| Formula | Functional | Remark | Result |
|---|---|---|---|
| reaction of adsorbed cyclopentadienyl to give adsorbed CHCHCHCHCH on the (0001) surface of ruthenium | optB88-vdW//rev-vdW-DF2 | the same calculation in rev-vdW-DF2 missed its lab check | E_a from the adsorbed reactant 0.95 eV |
| Ti(CH3)Cl3(ads) → TiCl3(ads) + CH3(ads) on C54-phase TiSi2(111) with Si termination | RPBE//rev-vdW-DF2 | the surface itself rearranges | E_a from the adsorbed reactant 0.42 eV; transition-state energy relative to the gas-phase reactant 0.51 eV |
| bond scission of adsorbed CH3N(CH2)NH2 that gives CH2N(CH2)NH2* and H* on iridium (111) | rev-vdW-DF2 | this method missed its lab check | E_a from the adsorbed reactant 0.75 eV |
| Al(CH3)3Cl* fragmentation step giving Al(CH3)2Cl* + CH3* on an Rh(211) slab | optB88-vdW//rev-vdW-DF2 | the same calculation in rev-vdW-DF2 missed its lab check; a pose with a barely broken bond is lower | E_a from the adsorbed reactant 0.02 eV |
| the reaction SiHOC(CH3)(CHC(CH3)(O))* → SiOC(CH3)(CHC(CH3)(O))* + H* on Si-terminated IrSi(011) (axes b < a < c) | optB88-vdW//rev-vdW-DF2 | the same calculation in rev-vdW-DF2 missed its lab check | E_a from the adsorbed reactant 0.83 eV |
| SiCl2F(ads) → SiClF(ads) + Cl(ads) on Si-terminated TaSi2(10-12) | r²SCAN+rVV10//rev-vdW-DF2 | the same calculation in rev-vdW-DF2 missed its lab check | E_a from the adsorbed reactant 0.20 eV |
| Mo(CH2CHCH2)(CO)2* fragmentation step giving Mo(CO)2* + CH2CHCH2* on an Mo(321) slab | optB88-vdW//rev-vdW-DF2 | the same calculation in rev-vdW-DF2 missed its lab check; the barrier may be far too high, as the path may not begin at the reactant's lowest pose; DFT didn't follow the whole path | E_a from the adsorbed reactant 0.94 eV |
| CH3C(CH3)NCCH2(ads) → CH3C(CH2)NCCH2(ads) + H(ads) on Si-terminated NiSi2(111) | r²SCAN+rVV10//rev-vdW-DF2 | the same calculation in rev-vdW-DF2 missed its lab check | E_a from the adsorbed reactant 0.83 eV |